First-principles data

Compound & Space group & System & Functional & Remark & Result & expt. \\
\hline
GaIn$_{4}$As$_{4}$N & Imm2 & - & HSE & - & V/N 24.3 Å³/atom & - \\
CsGeSbI6 & P312 & at 2 GPa & GGA-PBEsol & without LO-TO splitting & highest phonon wavenumber at q = 0 (without LO–TO splitting) 174 cm-1 & - \\
IrRuPt2O8 & Immm & - & r²SCAN-L & doubtful & V/N 11.0 Å³/atom & - \\
Sn$_{8}$PbSi & I-4 & - & GGA-PBEsol & - & frequency of the lowest Γ-point optical mode (negative values denote imaginary frequencies) 41.47 cm-1 & - \\
PbSnSeTe & R-3m & - & HISS & - & calculated E$_{g}$^dir 0.418 eV & - \\
TaAu5 & C2/m & - & GGA-PBEsol & - & V/N 17.1 Å³/atom & - \\
MgCd$_{4}$Se$_{5}$ & R3m & (0001) plane strained biaxially by -1.2% & r²SCAN+D3(BJ)-ATM & - & calculated E$_{g}$^dir 1.313 eV & - \\
Zn$_{5}$Se$_{2}$Te$_{3}$ & I-4m2 & - & HSE & without LO-TO splitting & highest phonon wavenumber at q = 0 (without LO–TO splitting) 216 cm-1 & - \\
GaP & I4/m & at 1 GPa & HSE & - & calculated band gap 0.00 eV & GaP (zincblende, F-43m) at ambient pressure: band gap 2.27 eV (300 K) \\
CaH$_{4}$O$_{2}$BrCl & Cm & - & GGA-PBEsol & - & electron band mass 0.45 m0 & - \\
TaNb$_{3}$Ni$_{4}$Ga$_{4}$ & P-43m & - & SevenNet-l3i5 (machine-learned potential) & - & bulk modulus K 173 GPa & - \\
Ba$_{4}$P$_{2}$IBr & P2/m & - & HSE & - & calculated E$_{g}$^dir 1.930 eV & - \\
Mo$_{3}$Rh$_{2}$Co & P-6m2 & under an applied pressure of 2 GPa & r²SCAN & - & magnetic moment 0.16 μB per atom & - \\
MgTiNiCu & F-43m & - & r²SCAN & - & electron-phonon coupling parameter 0.442; electron mean free path at 300 K 3.730 nm & - \\
In2Ga3NAs4 & R3m & - & HSE & - & ΔH$_{f}$ -0.25 eV atom⁻¹ & - \\
inverse perovskite Sc$_{3}$AlN & - & - & r²SCAN & - & DOS near E$_{F}$ (about ±0.2 eV) 0.463 states/eV per atom; shear modulus (VRH average) 93.31 GPa; Young's modulus E in the Hill approximation 220.7 GPa; elastic stiffness c11 240.6 GPa; elastic stiffness c12 53.45 GPa; elastic stiffness c44 93.13 GPa & Young's modulus 249 GPa (cubic) \\
thallium(I) orthovanadate (Tl$_{3}$VO$_{4}$) & Imm2 & [100] axis strained uniaxially by -0.75% & TASK & - & calculated E$_{g}$^dir 3.547 eV & - \\
TbSH & P4/nmm & - & HSE & - & calculated band gap 0.00 eV & - \\
BeGa$_{2}$Te$_{3}$Se & P1 & - & GGA-PBEsol & - & direction-averaged hole mass m$_{h}$ (harmonic mean) 0.232 m0; shear modulus (VRH average) 25.83 GPa; Young's modulus E in the Hill approximation 63.87 GPa; highest zone-center phonon frequency of the computed cell 476.0 cm-1; Poisson's ratio (Hill) 0.236; speed of sound (longitudinal, polycrystalline) 3.689 km/s & - \\
Rb$_{2}$AsPSe$_{6}$ & Imm2 & - & PET-OMat-S (machine-learned potential) & - & ΔH$_{f}$ -0.47 eV atom⁻¹ & - \\
Cu$_{2}$TiP$_{2}$ & P-3m1 & - & PBEsol+DMFT & - & long-time d-shell moment in the paramagnet (maximum over sites) 0.115 μB; largest instantaneous d-shell moment m$_{inst}$ 1.583 μB; quasiparticle mass enhancement 1.135 & - \\
Pt$_{2}$CuZn & I4/mmm & - & GGA-PBEsol & - & V/N 13.6 Å³/atom & - \\
Ti$_{6}$O & P-31m & (11-20) plane strained biaxially by +1% & SevenNet-l3i5 (machine-learned potential) & without LO-TO splitting & highest phonon wavenumber at q = 0 (without LO–TO splitting) 427 cm-1 & - \\
In$_{3}$GaPSb$_{3}$ & Pm & - & GGA-PBEsol & - & frequency of the lowest Γ-point optical mode (negative values denote imaginary frequencies) 25.67 cm-1 & - \\